First-principles data

BiSb5Te9 (space group P3m1), same cell size and shape as InSb5Te9
functional: HSE06+D3(BJ)
calculated E_g: 0.41 eV

Pb2AlNbO6 (space group Fm-3m), -1.2% uniaxial strain along [110]
functional: vdW-DF3-opt1
calculated E_g: 2.50 eV

RbLi2AsCl6 (space group R-3)
functional: DFT-HSE06
calculated E_g: 4.52 eV

MgHg2Zn3S6 (space group Pmm2), pressure: 2 GPa
functional: DD-RSH-CAM
calculated E_g: 2.43 eV

cesium hydrogen sulfide (space group P21/m), same cell size and shape as CsHSe
functional: DFT-HSE06
calculated E_g: 3.99 eV

TlPbGeO3F (space group P-6m2), pressure: 10 GPa
functional: AM05
calculated E_g: 1.89 eV

KYHfTiO6 (space group F-43m), at 8 GPa
functional: GW (G₀W₀@HSE06)
calculated E_g: 4.42 eV

Re3Cr2 (space group P4/mmm)
functional: SCAN
calculated E_g: 0.00 eV

C2N2Te2 (space group P212121)
functional: HSE06+D3(BJ)
calculated E_g: 2.83 eV

Lu2ZnPtO6 (space group C2/m)
functional: HSE12s
calculated E_g: 3.94 eV

Pb4SnSe2Te3 (space group Imm2), biaxial ε_∥ = +1.5%, (010) plane
functional: DFT-HSE06
calculated E_g: 0.84 eV

selenium trioxide (space group P6322)
functional: WC
calculated E_g: 0.00 eV

Zr2OsCo (space group R-3m)
functional: DFT-HSE06
remark: not the ground state
calculated E_g: 0.00 eV

ZrMnRhGe (space group F-43m)
functional: revPBE0
calculated E_g: 1.62 eV

La3Ru2Ge3 (space group C2/m), on the lattice of La3Ru2Sn3
functional: r2SCAN+SOC
calculated E_g: 0.00 eV

CoPSe (space group P21/c)
functional: DFT-HSE06
calculated E_g: 0.92 eV

L12 TiIr3, pressure: 2 GPa
functional: AM05
calculated E_g: 0.00 eV

VPtTe4 (space group P2/m), on the lattice of TaPtTe4
functional: r2SCAN+rVV10
calculated E_g: 0.00 eV

Pt3CuZn4 (space group Cmcm)
functional: DFT-PBEsol
calculated E_g: 0.00 eV

CH7P7Se4 (space group Pc)
functional: r2SCAN+rVV10
calculated E_g: 1.00 eV

CdAl2O4 (space group P21/m)
functional: DFT-HSE06
calculated E_g: 4.28 eV

Ti2W2Cu3 (space group P3m1), same cell size and shape as Ta2Ti2Cu3
functional: HISS
calculated E_g: 0.00 eV

ordered MnAl0.5In0.5 (space group P4/mmm)
functional: v2-sregTM
calculated E_g: 0.00 eV

BaLa2SnO6 (space group R-3)
functional: DFT-PBEsol
calculated E_g: 3.50 eV

In3Ga5Sb5As3 (space group Pmm2), under biaxial strain of +1.5% in the (100) plane, other dimensions fixed
functional: vdW-DF2
calculated E_g: 0.00 eV

Zr6PdSe2 (space group P-62m), pressure: 10 GPa
functional: DFT-PBEsol
calculated E_g: 0.00 eV

CoPt7Si2 (space group I4/mmm)
functional: DFT-PBEsol
calculated E_g: 0.00 eV

orpiment (arsenic(III) sulfide)
functional: revM11
calculated E_g: 7.74 eV
lab value: band gap 2.5 eV (monoclinic)

NaAuC2 (space group P4/mmm)
functional: PBEsol+D3(BJ)
calculated E_g: 1.23 eV

MgCd3S4 (space group R3m)
functional: DFT-r2SCAN
calculated E_g: 1.89 eV

C8H26Al2N4 (space group P-1)
functional: HSE06+D3
calculated E_g: 5.00 eV

TiMnCo6 (space group P4/mmm), under biaxial strain of +1.5% in the (001) plane, other dimensions fixed
functional: DFT (LDA)
calculated E_g: 0.00 eV